DFT results

| formula | symmetry | case | functional | remark | average electron effective mass [mₑ] |
|---|---|---|---|---|---|
| ZnPb2Sn3Te5Se | Cm | - | GGA-PBEsol | doubtful | 0.16 |
| Mg<sub>2</sub>SOCl<sub>2</sub> | C2 | - | rev-vdW-DF2 | doubtful | 0.49 |
| CS<sub>2</sub> (carbon disulfide) | P4<sub>2</sub>/mnm | - | r2SCAN+D3(BJ) | doubtful | 1.51 |
| C<sub>2</sub>H<sub>4</sub>N<sub>4</sub> | P2<sub>1</sub>/c | - | r2SCAN+D3(BJ) | doubtful | 1.02 |
| Li<sub>2</sub>SiSeO<sub>6</sub> | R3 | - | HSE06 | - | 0.86 |
| CaCrO<sub>4</sub> (calcium chromate) | Imma | - | GGA-PBEsol | - | 2.44 |
| C<sub>8</sub>H<sub>8</sub>ClNO<sub>6</sub> | P-1 | at a pressure of 4 GPa | rVV10 | - | 2.11 |
| Au<sub>2</sub>TlRbI<sub>4</sub> | I222 | - | GAM | doubtful | 0.95 |
| Mg2NiO4 | Cmmm | - | r²SCAN | doubtful | 0.82 |
| MoS<sub>3</sub> (molybdenum trisulfide) | P6<sub>3</sub> | - | rSCAN | - | 0.79 |
| Zn<sub>4</sub>BeMgS<sub>6</sub> | Cm | - | GGA-PBEsol | - | 0.22 |
| Ag2ZnSiS4 | I-4 | -3% biaxial strain in the (001) plane | GGA-PBEsol | - | 0.19 |